In₅Zn₂Mg₃N₅S₅ in Pmc2₁, No. 26, carriers: electrons / HSE06 with spin-orbit coupling where it matters, at 300 K / density of states effective mass for electrons mde with the HSE06 hybrid functional: 0.23 m₀